formula & space group & case & functional & remark & result \\
\hline
O vacancy with 2 neighboring O replaced by 2 N, near the a-Al$_2$O$_3$/a-InGaZnO$_4$ interface & - & in the amorphous InGaZnO$_4$, 6.4 Å away from interface 1 & TASK & one site in one model; a metastable level in HSE06; the glass itself may hold the carrier; includes a wider rearrangement of the stack; the same calculation in HSE06 missed its lab check & thermodynamic charge-state transition energy (+2/+1) measured from the valence band top of amorphous InGaZnO$_4$ 0.04 eV; thermodynamic charge-state transition energy (+1/0) measured from the valence band top of amorphous InGaZnO$_4$ 0.34 eV \\
B-Ta2O5 & C2/c & Nb on Ta's site & r2SCAN & - & d$_{min}$(Nb–O), q = -1 1.83 Å; off-center distance of the Nb dopant, charge state -1 0.02 Å \\
amorphous In-Ga-Zn oxide (In:Ga:Zn = 3:1:1) & - & In atom (with a share of the trapped electrons; neighbours O at 2.10, 2.13, 2.14 and 2.22 Å; nearest metal In at 3.05 Å; 1.91 Å from the defect) at an O vacancy (charge 0; the missing O was bonded to 3 In; nearest metals In at 1.9 Å, In at 1.9 Å, In at 2.0 Å, Ga at 3.5 Å and In at 3.8 Å) & LAK on r2SCAN geometries & such values missed their lab check, which had only other elements; a learned potential made the glass & nuclear quadrupole interaction constant C_Q(¹¹⁵In) 267 MHz; EFG asymmetry parameter η 0.41 \\
elementary step CH$_2$CC* + * → CHCC* + H* on RuAl(100) with Al termination & - & - & RPBE//rev-vdW-DF2 & not checked against measurements & energy of reaction with all species adsorbed separately 0.27 eV \\
perovskite SrTiO$_3$:Na,F (1 Na_Sr + 1 F_O per 4 f.u.) & - & energetically most favorable arrangement found, stress-free monoclinic cell (Cm) & DD-PBE0 on r2SCAN+rVV10 geometries & not checked against measurements & calculated band gap 3.64 eV \\
single Ru adatom on bare wurtzite ZnO(10-10) & - & no chemical reaction with the support & r2SCAN+rVV10 & this method missed its lab check; rests on an intact structure that is metastable against reacting with the surface & E$_{bind}$ vs. free atom (> 0 if bound) 2.35 eV \\
YBr + O⁻ channel of DEA to gaseous YOBr & - & - & r2SCAN-D4//ωB97X-D3(BJ) & not checked against measurements & thermochemical threshold at 0 K 5.74 eV \\
hydroxylated m-ZrO$_2$($\bar{1}$11) with 4.5 bridging OH/nm² & - & reaction O-H* + HfCl4 → O-HfCl3* + HCl at a full inhibitor layer of aniline (bound by aniline + OH* → C6H6N* + H2O; 2.3 per nm²), 1.33 nm² periodic slab model & r2SCAN+rVV10 & an unconfirmed saddle & atoms-in-molecules (AIM) charge of the reacting H atom at the transition state 0.38 e; atoms-in-molecules (AIM) charge of the reacting Hf atom at the transition state 2.55 e; atoms-in-molecules (AIM) charge of the reacting Cl atom at the transition state -0.37 e \\